triclinic In5AlSb6 (P1, triclinic), substitutional cadmium impurity at the indium site (CdIn) (site 1 of 5), 1 in 10 / LAK (remark: doubtful: it includes the strain energy of another functional's geometry) / substitution energy 0.70 eV
orthorhombic Mo2C, (0 0 1) surface plane, 10.4 Å film / PET-OMAD-S (machine-learned potential) / surface energy 3.37 J/m²
rhombohedral ordered Sc0.5Ga0.5N (R-3m, rhombohedral), substitutional germanium impurity at the gallium site (GeGa), 1 in 7 / PBE / computed widest gap near the Fermi level 1.472 eV / computed gap between filled and empty levels 0.000 eV
rhombohedral Zr2FeCo3 (R-3m, rhombohedral), substitutional sodium impurity at the zirconium site (NaZr), 25% Na / PBE / density of states within about 0.4 eV of the Fermi level 1.058 states/eV per atom / spin polarisation near the Fermi level -38.18 % / net spin moment of the cell 8.822 μB / largest spin moment on one atom 2.269 μB
trigonal ordered Hg0.5Zn0.5Se (P3m1, trigonal), substitutional bismuth impurity at the selenium site (BiSe) (next to 3 Hg and 1 Zn), 1 in 16 / PBEsol (remark: doubtful: the moment doesn't fit the electron count, so bands are partly filled on this k-mesh) / computed gap between filled and empty levels 0.000 eV
orthorhombic In2Al3PAs4 (Imm2, orthorhombic) / PET-OMAD-S+D3(BJ) (machine-learned potential) / lowest optical phonon at the zone centre (negative if imaginary) 44.09 cm⁻¹
monoclinic ordered Hf0.5Zr0.5S2 (P2/m, monoclinic), two-dimensional crystal, 3 layers / PET-OMat-S+D3(BJ) (machine-learned potential) / cleavage energy 0.43 J/m²
orthorhombic HfSiO4 (Cmmm, orthorhombic), neutral interstitial hydrogen atom (H_i), 24-atom cell, from the pure elements / r2SCAN+rVV10 (remark: doubtful: it includes the strain energy of another functional's geometry) / formation energy 1.13 eV
stannite Cu2HgSiTe4 (I-42m, tetragonal), substitutional gallium impurity at the silicon site (GaSi), 1 in 4 / AM05 (remark: doubtful: it includes the strain energy of another functional's geometry) / substitution energy -0.61 eV
orthorhombic SrPbHfTiO6 (Pmmm, orthorhombic) / PBEsol / computed band gap 2.22 eV
trigonal Mg2SnS3 (P-3m1, trigonal), (10-10) surface plane, 13.1 Å film / r²SCAN / ionization potential 4.32 eV
rhombohedral InAlAsBi (R3m, rhombohedral), substitutional selenium impurity at the arsenic site (SeAs), 1 in 7 / r²SCAN / computed gap between filled and empty levels 0.000 eV